Calculated properties

antipolar o-ZrO2 (Pbca) with 6.25% Sr cation substitution compensated by 3.12% vacancies on the O sublattice, polar-phase (111) in-plane lattice, ε∥ = +2%, this phase in its lowest-energy epitaxial orientation, single quasirandom Zr30Sr2O62 supercell; r²SCAN+rVV10; effective coordination number of strontium: 7.2; average first-shell bond length of Sr: 2.540 angstrom; effective coordination number of zirconium: 6.5; average first-shell bond length of Zr: 2.148 angstrom; effective coordination number of oxygen: 3.2; average first-shell bond length of O: 2.150 angstrom
polar orthorhombic (Pca21) Hf0.5Zr0.5O2 with Sr on 6.25% of the cation sites and Nb on 12.5% of the cation sites, stress-free, Hf13Zr13Nb4Sr2O64 SQS supercell, one configuration; r²SCAN+rVV10; effective coordination number of strontium: 6.9; average first-shell bond length of Sr: 2.395 angstrom; effective coordination number of oxygen: 3.2; average first-shell bond length of O: 2.123 angstrom